{"compound": "gaseous GaMe3", "system": "name: trimethylgallium (TMGa)", "method": "binary-encounter-Bethe (BEB) theory on Hartree-Fock orbitals with an ωB97M-V threshold", "remark": "this method missed its lab check", "σ_max (total electron-impact ionization) [Å²]": 12.4}
{"compound": "γ-polytype InSe (R3m) where As occupies 6.25% of the Se sites, dopant density 1.1 × 10²¹ cm⁻³", "system": "bulk layered crystal, periodic array of neutral dopants, site beside 3 In (in its layer's lower half, along z), at the undoped r2SCAN+rVV10 lattice, site symmetry 3m", "method": "r²SCAN+rVV10", "remark": "not checked against measurements; another form is close in energy, and other methods may prefer it", "mean nearest-neighbour distance of arsenic [angstrom]": 2.581, "As displacement from the substitutional site [angstrom]": 0.09, "mean NN distance dNN of the replaced atom (undoped host) [angstrom]": 2.645, "average relative change in lattice parameter for an unconstrained cell [%]": -0.209, "relative c-axis expansion expected on cell optimization [%]": -2.079, "stress-free strain perpendicular to c [%]": 0.726}
{"compound": "the aqueous oxidation of the Ge-Si bond of Ge(OH)3-SiH3 (a cluster model of SiGe) by ClO⁻", "system": "3 further explicit waters, etchant at 1 mol/L, multistep oxidation", "method": "PBE0-D3(BJ)/SMD//B3LYP-D4", "remark": "this method missed its lab check", "reactant-complex free energy at 25 °C, referenced to the free reactants [kJ mol⁻¹]": 20.3, "Gibbs free energy of the first transition state (Si-O bond formation) relative to the separated reactants at 25 °C [kJ mol⁻¹]": 28.9, "ΔG(INT) vs. separated reactants (bond intact, 25 °C) [kJ mol⁻¹]": 21.4, "Gibbs energy of the second transition state relative to the separated reactants (Ge-O forms, Ge-Si breaks and O-Cl breaks, 25 °C) [kJ/mol]": 33.5, "ΔGPC relative to isolated reactants (T = 25 °C) [kJ mol⁻¹]": -401.6}
{"compound": "rhombohedral LaAlO3", "space_group": "R-3c", "system": "He migration by the interstitial mechanism, path: the lowest for long-range travel, charge 0", "method": "HSE06 hybrid DFT", "remark": "rough, as the host's stress is far from linear; depends on the cell's size; not checked against measurements", "migration volume (positive if pressure raises the barrier) [Å3]": 1.9, "∂Em/∂ε_biax in the (001) plane, tensile strain positive [meV/%]": -159, "smallest signed change in migration barrier per unit tensile strain over all orientations, uniaxial stress along [100] [meV/%]": -175, "largest (most positive) strain coefficient of the migration energy among orientations, under uniaxial tension along [100] [meV/%]": 35}
{"compound": "otherwise clean In0.25Ga0.75N(10-10) surface", "system": "reaction Mg(C5H5)2(g) + NH2* → NH(MgC5H5)* + C5H6(g) (exchange with a surface group; the two bonds swap partners) at a surface Ga atom, H on an adjacent N, 1.39 nm² surface cell", "method": "r²SCAN+rVV10", "remark": "not checked against measurements; a higher saddle may lie on the way; a lower path may exist; crowded by its periodic images; one random arrangement of the alloy; the saddle covers only a later part of the step; the saddle covers only part of the step", "reverse activation barrier measured from the adsorbed final state [eV]": 0.47}
{"compound": "the reaction WCl5(g) + 5/6 (CH3)3CNH2(g) → W(s) + 5/6 CH3CCH(g) + 5/6 HCN(g) + 5 HCl(g)", "method": "r²SCAN+rVV10//rev-vdW-DF2", "remark": "this method missed its lab check, putting depositions too far uphill", "reaction energy from total electronic energies [eV]": 5.73, "reaction free energy at 200 °C with each gas at 1 bar [eV]": 1.82, "reaction free energy at 300 °C with each gas at 1 bar [eV]": 1.14, "reaction free energy at 400 °C with each gas at 1 bar [eV]": 0.46}
{"compound": "HfF4(-111)", "system": "reaction Hf(OCH3)* + F* + CH3OH(g) → Hf(OCH3)2* + HF(g) at a top Hf atom (originally bonded to 6 F), surface area of 1.78 nm² per cell", "method": "RPBE//r²SCAN+rVV10", "remark": "not checked against measurements; a state may be metastable", "ligand uptake energy (negative = exothermic) [eV]": 0.64}
{"compound": "pristine Pt(111)", "system": "W atom (in F5W; bonded to 5 F, and to Pt of the surface) of the adsorbed product of the step WF6 → WF5* + F*, coverage 0.94 × 10¹⁴ cm⁻²", "method": "r²SCAN ΔSCF on r²SCAN+rVV10 geometries", "remark": "not checked against measurements; the program warned about the relaxation's electronic state; the product may have lower forms; less sure for a transition metal in a compound", "XPS chemical shift of W 4f7/2 vs. W bonded to 6 F in WF6(g) (adsorbate-free surface work function added) [eV]": -5.37, "W 4f7/2 binding-energy shift excluding final-state relaxation, with the pre-adsorption surface work function added (reference: W bonded to 6 F in gas-phase WF6) [eV]": -1.33, "final-state (FS) term of the W 4f7/2 CLS (ref. W bound to 6 F in WF6 gas, adsorbate-free surface WF added) [eV]": -4.04}